Simulation summary

Compound & Case & Method & Remark & Result \\
\hline
substrate-free Hf$_{0.5}$Zr$_{0.5}$O$_{2}$ film with a thickness of 12 cation layers, cut parallel to the (001) plane of the polar Pca21 crystal & polar axis c, Hf and Zr in alternate planes, with 2 H2O taken up on each face and 1 × (H⁺ taken off on the positive face and H⁺ added on the negative face) per 26 Å² cell & r2SCAN+rVV10 & not checked against measurements & spacing between cation layers 1 and 2 (counted from the polarization's positive face) 2.524 Å; spacing between cation layers 2 and 3 (counted from the polarization's positive face) 2.518 Å; spacing between cation layers 3 and 4 (counted from the polarization's positive face) 2.526 Å; spacing between cation layers 4 and 5 (counted from the polarization's positive face) 2.527 Å; spacing between cation layers 5 and 6 (counted from the polarization's positive face) 2.528 Å; spacing between cation layers 6 and 7 (counted from the polarization's positive face) 2.528 Å \\
substrate-free HfO$_{2}$ film with a thickness of 6 cation layers, cut parallel to the (010) plane of the polar Pca21 crystal & polar axis c, with 2 × (O added as a peroxide) on each face per 26 Å² cell & r2SCAN+rVV10 & not checked against measurements & spacing between cation layers 1 and 2 (counted from the face with the higher vacuum level) 2.341 Å; spacing between cation layers 2 and 3 (counted from the face with the higher vacuum level) 2.684 Å; spacing between cation layers 3 and 4 (counted from the face with the higher vacuum level) 2.335 Å; spacing between cation layers 4 and 5 (counted from the face with the higher vacuum level) 2.674 Å; spacing between cation layers 5 and 6 (counted from the face with the higher vacuum level) 2.424 Å \\